PBEsol on r²SCAN geometries gives a recoiling Si atom in Si [Fd-3m] (bonded to 4 Si, 144-atom cell at 0 K, kicked about 3° off [110], 37° from pointing at a bonded neighbour, on a line that passes 0.2 Å from the Si atom 3.8 Å ahead, one trajectory after a recoil of 14.3 eV) (remark: not checked against measurements) a potential energy over the perfect crystal's (at the trajectory's highest frame) of 10.42 eV.

RPBE on r²SCAN geometries predicts that a knocked-on nitrogen atom in Si3N4 (β-Si3N4, 182-atom supercell, T = 0 K, single 20.6 eV recoil event, site not on a 3-fold axis, coordinated by 3 Si, initial velocity ≈3° from [10-10] and 74° from the vector to a bonded atom, N lying 4.2 Å along and 0.2 Å off the recoil line) (remark: not checked against measurements) has a potential energy over the perfect crystal's (at the trajectory's highest frame) of 16.50 eV.

RPBE on r²SCAN geometries predicts that a knocked-on carbon atom in C [Fd-3m] (single 35.7 eV recoil along [-1 0.19 0] in a 184-atom cell at 0 K, 4-fold C coordination, launched 47° from the vector to a bonded neighbour, initial line of flight passing 0.7 Å from the C atom 3.5 Å ahead) (remark: not checked against measurements) has a potential energy over the perfect crystal's (at the trajectory's highest frame) of 27.87 eV.

RPBE on r²SCAN geometries predicts that a knocked-on nitrogen atom in AlN [P63mc] (wurtzite phase, primary knock-on atom with 4 Al nearest neighbors, 192-atom simulation cell, T = 0 K, initial velocity along [0.11 0.08 -0.19 -1], 10° from the vector to a nearest neighbor, aimed 0.3 Å wide of the Al atom 1.9 Å ahead, one 51.4 eV recoil event) (remark: not checked against measurements) has a potential energy over the perfect crystal's (at the trajectory's highest frame) of 36.05 eV.

PBEsol on r²SCAN geometries gives a knocked-on germanium atom in ordered Si0.5Ge0.5 [F-43m] (one 24.8 eV recoil event along [0.75 0.4 1] in a 144-atom cell at 0 K, 4-fold coordinated by Si, launched 54° from the vector to a bonded neighbour, initial line of flight passing 1.3 Å from the Ge atom 3.7 Å ahead) (remark: not checked against measurements) a potential energy over the perfect crystal's (at the trajectory's highest frame) of 15.98 eV.

PBEsol on r²SCAN geometries predicts that a knocked-on aluminum atom in Al2O3 (corundum structure, PKA coordinated by 6 O, 190-atom supercell, T = 0 K, recoil direction about 3° from [10-10] and 37° from the direction to a bonded neighbor, impact parameter 0.6 Å with the Al atom 2.7 Å ahead, single trajectory at a PKA energy of 88.7 eV) (remark: not checked against measurements) has a potential energy over the perfect crystal's (at the trajectory's highest frame) of 55.49 eV.

PBEsol on r²SCAN geometries predicts that a recoiling Si atom in SiO2 (α-quartz structure, bonded to 4 O, 180-atom cell at 0 K, kicked about 3° off the line of one of its bonds, away from that neighbour, 66° from pointing at a bonded neighbour, 68° from the c axis, on a line that passes 1.4 Å from the Si atom 4.7 Å ahead, one trajectory after a recoil of 39.1 eV) (remark: not checked against measurements) has a potential energy over the perfect crystal's (at the trajectory's highest frame) of 29.91 eV.

HSE06 on r²SCAN geometries gives a knocked-on magnesium atom in MgO [Fm-3m] (single 81 eV recoil along [-1 -0.15 0.14] in a 184-atom cell at 0 K, 6-fold O coordination, launched 12° from the vector to a bonded neighbour, initial line of flight passing 0.4 Å from the O atom 2.0 Å ahead) (remark: not checked against measurements) a potential energy over the perfect crystal's (at the trajectory's highest frame) of 56.82 eV.

r²SCAN molecular dynamics predicts that a recoiling O atom in HfO2 (monoclinic baddeleyite structure, axes a < b < c, β = 99°, bonded to 4 Hf, 192-atom cell at 0 K, kicked about 3° off [001], 50° from pointing at a bonded neighbour, on a line that passes 0.2 Å from the O atom 2.6 Å ahead, one trajectory after a recoil of 20.6 eV) (remark: may be off, as a trajectory didn't conserve energy well) has a potential energy over the perfect crystal's (at 27.36 fs) of 13.77 eV, a potential energy over the perfect crystal's (at 41.97 fs) of 14.03 eV, a potential energy over the perfect crystal's (at 62.26 fs) of 15.13 eV, a potential energy over the perfect crystal's (at 95.95 fs) of 16.27 eV, a potential energy over the perfect crystal's (at 140.44 fs) of 13.96 eV and a potential energy over the perfect crystal's (at 209.15 fs) of 14.50 eV.

r²SCAN molecular dynamics gives a knocked-on germanium atom in Ge [Fd-3m] (single 11.9 eV recoil event, 4 Ge nearest neighbours, 144-atom supercell at 0 K, initial velocity ~3° from [111] and 3° from the vector to one of those neighbours, aimed to miss the Ge atom 2.5 Å ahead by 0.1 Å) a potential energy over the perfect crystal's (at 59.36 fs) of 4.54 eV, a potential energy over the perfect crystal's (at 89.69 fs) of 8.16 eV, a potential energy over the perfect crystal's (at 136.51 fs) of 9.05 eV, a potential energy over the perfect crystal's (at 204.01 fs) of 9.04 eV, a potential energy over the perfect crystal's (at 301.51 fs) of 8.37 eV and a potential energy over the perfect crystal's (at 444.01 fs) of 8.18 eV.

PBEsol on r²SCAN geometries gives a knocked-on silicon atom in SiC [P63mc] (4H, one of the symmetry-inequivalent sites, CN = 4 (C), 192-atom box, 0 K, E_PKA = 24.8 eV, directed away from a NN ~3° off the bond line, 69° to the closest NN direction, 69° to c, impact parameter b = 1.6 Å for C at 3.2 Å downrange, single run) (remark: not checked against measurements) a potential energy over the perfect crystal's (at the trajectory's highest frame) of 20.31 eV.

PBEsol on r²SCAN geometries gives a knocked-on nitrogen atom in Si2N2O (sinoite-type, a > b > c, coordinated by 3 Si, 200-atom cell, T = 0 K, initial velocity along [0.34 0.45 -1], 51° from a bond vector toward a neighbor, aimed to miss the Si atom 1.1 Å ahead by 1.3 Å, one run at a recoil energy of 17.2 eV) (remark: not checked against measurements) a potential energy over the perfect crystal's (at the trajectory's highest frame) of 13.89 eV.

r²SCAN molecular dynamics predicts that a knocked-on arsenic atom in GaAs [F-43m] (single 11.9 eV recoil event, 4 Ga nearest neighbours, 144-atom supercell at 0 K, initial velocity ~3° from [111] and 68° from the vector to one of those neighbours, aimed to miss the Ga atom 4.2 Å ahead by 2.1 Å) has a potential energy over the perfect crystal's (at 7.1 fs) of 0.62 eV, a potential energy over the perfect crystal's (at 9.18 fs) of 0.92 eV, a potential energy over the perfect crystal's (at 13.44 fs) of 1.55 eV, a potential energy over the perfect crystal's (at 17.84 fs) of 2.12 eV, a potential energy over the perfect crystal's (at 27.03 fs) of 3.19 eV and a potential energy over the perfect crystal's (at 39.6 fs) of 5.33 eV.